Computed values

At the transition-state theory on ωB97M-V//r2SCAN+rVV10 with a CCSD(T) cluster correction level, the etch step (*O)2Si(OH)2 + HF(g) + H2O(g) → (*O)2SiF(OH) + H2O(g) + H2O(g) (HF replacing OH, with H2O as the proton's relay) on OH-covered amorphous SiO₂ (4.1 nm⁻²) (four-coordinate silicon site, initial bond distances to oxygen 1.60, 1.63, 1.64 and 1.64 Å, 1.45 nm² cell) (remark: r2SCAN+rVV10 missed its lab check on barriers; one patch of a glass that a learned potential made; one site of one small amorphous model; the products lie above the transition state; the surface is metastable, as it has a lower form) shows a base-10 logarithm of the forward rate constant in s⁻¹ at 25 °C, with the adsorbed state as the initial state of -1.2, a base-10 logarithm of the forward rate constant in s⁻¹ at 250 °C, with the adsorbed state as the initial state of 4.1 and a base-10 logarithm of the forward rate constant in s⁻¹ at 600 °C, with the adsorbed state as the initial state of 6.8.
According to transition-state theory on r2SCAN+rVV10, the reaction SiH2Cl2(g) → SiH2Cl* + Cl* (dissociative adsorption; SiH2Cl goes to the Si rest atom and Cl to the Si adatom) at an adatom and the nearest rest atom (bare Si and bare Si) on clean Si(111)-2×2 adatom surface (surface supercell of 1.54 nm²) (remark: this method missed its lab check on barriers) has a base-10 logarithm of the rate constant (s⁻¹) at 800 °C, with the adsorbed state as the initial state of 10.3 and a base-10 logarithm of the rate constant (s⁻¹) at 1000 °C, with the adsorbed state as the initial state of 10.5.